Simulation summary

When gaseous W(PF3) (name: (trifluorophosphine)tungsten) is calculated with CCSD(T)//ωB97X-D3(BJ) (remark: not checked against measurements; a ground state's spin is unsure; spin-contaminated; lacks the spin-orbit correction), the vertical photodetachment energy of the anion is 2.37 eV.
We ran transition-state theory on HSE06-D3(BJ)//r2SCAN+rVV10 on aniline adsorbed on Cu2O(100) with 5.6 bridging OH per nm² (a model of copper's native oxide) (1.43 nm² cell, gas at 10 Pa) (remark: not checked against measurements) and found that its log10 of the equilibrium site occupancy (fraction of sites) by the intact molecule at 250 °C, neglecting reactions is -4.8.
We ran PBE0-D3(BJ)//ωB97X-D3(BJ) on gaseous SbO2 (name: antimony dioxide) (remark: not checked against measurements) and found that its IE_v is 10.23 eV, its vertical electron affinity is 3.12 eV, its adiabatic electron affinity is 3.36 eV and its vertical photodetachment energy of the anion is 3.37 eV.
We ran r2SCAN+rVV10 on HfO2:Ba (Pca2₁, 3.12% cation-site substitution, 1.56% of O sites vacant for charge balance) (biaxially strained (+2%) (001) film, single Hf31BaO63 SQS, coherent polarization reversal by exchange of the polar and nonpolar spacer layers) (remark: this method missed its lab check; real films switch at far lower fields) and found that its intrinsic coercive field for forward switching, from the steepest slope of the energy path is 16.9 MV/cm and its homogeneous-switching coercive field from the path's steepest slope, backward is 14.2 MV/cm.
When the reaction Sn(CH3COO)4* + 4 H* (on O) → Sn vacancy holding 4 H + Sn(CH3COO)4(g) at a top Sn atom (originally bonded to 5 O) on pristine rutile SnO2(110) (1.29 nm² supercell) is calculated with ωB97M-V//r2SCAN+rVV10 (remark: not checked against measurements; a state may be metastable; crowded by its periodic images; sensitive to the slab's thickness), the energy change on desorption of the etch product is 3.85 eV.
We ran r2SCAN on an oxygen interstitial complexed with a substitutional nitrogen impurity in c-silicon (charge +1, Cs symmetry, local vibrational mode: the highest of 3, an asymmetric Si-O-Si stretch) and found that its change in harmonic vibrational frequency upon ¹⁸O labeling of the ¹⁶O atom of the defect is -49.4 1/cm.
When a Zn atom (bonded to 5 O; 3.74 Å from the defect) at interstitial H (charge -1; as H on metal; nearest metals In at 1.9 Å, In at 1.9 Å, Ga at 2.7 Å, Zn at 3.0 Å and Zn at 3.0 Å) in amorphous indium gallium zinc oxide with an atomic ratio of In:Ga:Zn = 3:1:1 is calculated with HSE06 on r2SCAN geometries (remark: such values missed their lab check; a learned potential made the glass; usually not the lowest form at this charge; includes a lasting rearrangement of the glass), the ⁶⁷Zn quadrupole coupling C_Q (eQV_zz/h) is -21.6 MHz.
When the reaction Ir(C2H5)F5* + H* → IrF5* + C2H6* on the Al/Ir-terminated IrAl(110) surface is calculated with harmonic transition-state theory on optB88-vdW//rev-vdW-DF2 (remark: the same calculation in rev-vdW-DF2 missed its lab check on barriers; only an estimate, as no saddle converged), the log10 of the forward rate constant in s⁻¹ at 200 °C, per site at unit coverages is 1.0, the log10 of the forward rate constant in s⁻¹ at 300 °C, per site at unit coverages is 3.0, the log10 of the forward rate constant in s⁻¹ at 400 °C, per site at unit coverages is 4.4 and the log10 of the reverse rate constant in s⁻¹ at 300 °C, per site at unit coverages is -7.3.
We ran ωB97M-V/C-PCM//B3LYP-D4 on silicon–chlorine bond cleavage by NH3 in aqueous media on a halogen-etched silicon surface modeled as a Si(SiH3)3–Cl cluster (associative attack at 1 molar etchant, with 3 more water molecules included explicitly) (remark: this method missed its lab check; no saddle was found, so a constrained structure stands in for it) and found that its Gibbs energy at 25 °C of the second transition state, where the silicon–chlorine bond breaks, referenced to infinitely separated reactants is 42.4 kJ mol⁻¹.
We ran r2SCAN+rVV10//rev-vdW-DF2 on scission of CH2OH* into CHOH* and H* on the (011) face of IrSi terminated by Si (axes b < a < c) (remark: not checked against measurements) and found that its reaction energy with each species adsorbed separately is 0.20 eV.
When Cr substituting for S in free-standing monolayer 2H-WS2 is calculated with rev-vdW-DF2 (remark: such values missed their lab check), the (0/+) defect level above the top of the valence band is 0.19 eV, the (0/+) defect level below the bottom of the conduction band is 1.67 eV, the defect level ε(+1/0) with respect to the vacuum level is -5.74 eV, the (-/0) defect level above the top of the valence band is 1.30 eV, the (-/0) defect level below the bottom of the conduction band is 0.57 eV and the defect level ε(0/-1) with respect to the vacuum level is -4.63 eV.
When a monolayer of NbOCl2 isostructural with NbOI2 (at +2% strain along the halogen-bridged axis with the other axis held, relaxed from a polar start) is calculated with r2SCAN (remark: the same calculation in r2SCAN+rVV10 missed its lab check), the polar displacement of the metals along the metal-oxygen chain axis is 0.131 Å.
We ran PBEsol on wurtzite AlN with Mg on 2.08% of the cation sites and O on 2.08% of the anion sites (zero external stress, random alloy modelled by one Al47MgN47O SQS) and found that its ε11^S (static, ⊥ c) is 8.23 and its clamped static relative permittivity along the c axis is 9.83.
We ran transition-state theory on HSE06-D3(BJ)//r2SCAN+rVV10 with a ωB97M-V cluster correction on the etch step (*O)3SiH + HCl(g) → (*O)2SiHCl + *OH (HCl breaking the Si-O back bond) on α-cristobalite SiO2(101) with 4.9 Si-H per nm² (1.63 nm² cell) (remark: r2SCAN+rVV10 missed its lab check on barriers) and found that its log₁₀[r(1 Torr, 25 °C)/s⁻¹] for reaction from the gas phase (r per free site) is -18.3, its log₁₀[r(1 Torr, 250 °C)/s⁻¹] for reaction from the gas phase (r per free site) is -9.5, its log₁₀[r(1 Torr, 600 °C)/s⁻¹] for reaction from the gas phase (r per free site) is -4.7, its log10 of the rate constant in s⁻¹ for passage from the adsorbed state through the TS at 25 °C is -12.8 and its log10 of the rate constant in s⁻¹ for passage from the adsorbed state through the TS at 250 °C is -2.5.
When an O atom (neighbours Zn at 1.87 Å (which has 4 O), Zn at 1.97 Å (4 O), In at 2.06 Å (5 O); 2.54 Å from the defect) at interstitial H (charge 0; as H on metal; nearest metals Zn at 1.7 Å, In at 2.2 Å, Zn at 2.5 Å, Ga at 2.8 Å and In at 3.1 Å) in low-density a-InGaZnO4 model with ρ = 5.24 g·cm⁻³ is calculated with HSE06 on r2SCAN geometries (remark: a learned potential made the glass; the structure isn't a minimum in HSE06; this form is never the stable one in HSE06), the ¹⁷O isotropic hfcc is -25.6 MHz, the smallest-magnitude principal component of the oxygen-17 hyperfine interaction is -8.5 MHz, the intermediate-magnitude ¹⁷O A-tensor principal component is -8.7 MHz and the largest-magnitude principal value of the ¹⁷O hyperfine tensor is -59.5 MHz.
We ran transition-state theory on rev-vdW-DF2//r2SCAN+rVV10 on HfCl4 adsorbed on a full inhibitor layer of 3-hexyne (bound by hexyne → C6H9* + ½ H2; 2.7 per nm²), less one molecule per cell, on clean Cu(111) (1.48 nm² slab cell, gas phase at 10 Pa) (remark: not checked against measurements; with estimated vibrations) and found that its log10 of the equilibrium site occupancy (fraction of sites) by the intact molecule at 250 °C, neglecting reactions is -3.6.